Computed values

At the DFT-r2SCAN level, a Mg substitutional on Zn (Mg_{Zn}) (site 3 of 3) in SrCa2Zn9 in #12 (1 in 27) shows a ΔE_sub of 0.32 eV. At the vdW-DF-cx level, a C substitutional on N (C_{N}) in Sc3N2 in #166 (1 in 14) (remark: doubtful: it includes the strain energy of another functional's geometry) shows a ΔE_sub of 3.22 eV. At the PET-OMat-S (machine-learned potential) level, a Ti substitutional on Cu (Ti_{Cu}) in cubic copper nitride (1 in 24) shows a ΔE_sub of -0.09 eV. At the PET-MAD-S 1.6 (machine-learned potential) level, a Sc substitutional on Zr (Sc_{Zr}) in Zr2AuB2 in #65 (1 in 12) shows a ΔE_sub of 0.07 eV. At the r²SCAN+D3(BJ) level, Nb substituting for Ta in TaS2 in R-3m (1 in 8) shows a ΔE_sub of 0.00 eV. According to DFT (LDA), a P substitutional on S (P_{S}) (site 1 of 5) in CdZn5S5Se in #8 (1 in 15) (remark: doubtful: it includes the strain energy of another functional's geometry) has a ΔE_sub of 2.51 eV. According to DFT-r2SCAN, Cl substituting for Te (site 2 of 5) in Pb8Sn2Se5Te5 in P1 (1 in 10) (remark: doubtful: it includes the strain energy of another functional's geometry) has a ΔE_sub of -0.48 eV. According to PET-MAD-S 1.6+D3(BJ) (machine-learned potential), Bi substituting for Se (site 2 of 3) in Cd2Zn4S3Se3 in Pmm2 (1 in 6) has a ΔE_sub of 2.96 eV. At the MACE-MPA-0 (machine-learned potential) level, a C substitutional on N (C_{N}) in Zr3GaN in #63 (1 in 6) shows a ΔE_sub of 1.73 eV. According to SevenNet-0+D3(BJ) (machine-learned potential), a Cs substitutional on Ba (Cs_{Ba}) (6-fold site) in Ba3SeO6 in #148 (1 in 9) has a ΔE_sub of 3.80 eV. According to DFT (LDA), a Hg substitutional on In (Hg_{In}) in Y5InGa2 in #69 (1 in 4) (remark: doubtful: it includes the strain energy of another functional's geometry) has a ΔE_sub of -0.21 eV. According to BLYP, a Mo substitutional on Zr (Mo_{Zr}) (site 3 of 3) in HfZr3C2N2 in #25 (1 in 12) (remark: doubtful: it includes the strain energy of another functional's geometry) has a ΔE_sub of 2.44 eV. At the r²SCAN+rVV10 level, a Na substitutional on Bi (Na_{Bi}) in rhombohedral bismuth telluride (1 in 14) shows a ΔE_sub of 0.02 eV. According to SevenNet-0 (machine-learned potential), a Se substitutional on Cl (Se_{Cl}) in KClF6 in #148 (1 in 4) has a ΔE_sub of -6.96 eV. At the DFT-r2SCAN level, B substituting for C in BaCF in C2/m (1 in 8) shows a ΔE_sub of 2.39 eV. At the DFT-r2SCAN level, a F substitutional on O (F_{O}) (next to 1 Fe) in K2NaFeO3 in #67 (1 in 12) shows a ΔE_sub of -1.05 eV. According to SevenNet-0 (machine-learned potential), a S substitutional on O (S_{O}) in aluminum monoxycarbide in #122 (1 in 8) has a ΔE_sub of 3.75 eV. At the r²SCAN+D3(BJ) level, a Cl substitutional on S (Cl_{S}) (site 6 of 7) in TiMo3S7Se in #6 (1 in 28) shows a ΔE_sub of -0.95 eV. According to r²SCAN+rVV10, Fe substituting for Pt in Ba4PtO6 in R-3c (1 in 4) has a ΔE_sub of -1.14 eV. According to DFT-PBEsol, Pt substituting for Bi in Bi2O2Te in I4/mmm (1 in 10) has a ΔE_sub of 1.73 eV. According to DFT-r2SCAN, Cu substituting for Mn in YMnCrSi2 in I-4m2 (1 in 5) has a ΔE_sub of 0.49 eV. According to DFT-PBEsol, an Al substitutional on Ge (Al_{Ge}) in Ta2Ge in #62 (1 in 8) has a ΔE_sub of 0.61 eV. According to PET-OMat-S (machine-learned potential), a Bi substitutional on S (Bi_{S}) in stannite Ag2CdSnS4 (1 in 16) has a ΔE_sub of 1.70 eV. According to r²SCAN+SOC, an I substitutional on Te (I_{Te}) (site 1 of 4) in TiMo3Te8 in #8 (1 in 16) (remark: doubtful: it includes the strain energy of another functional's geometry) has a ΔE_sub of -0.45 eV.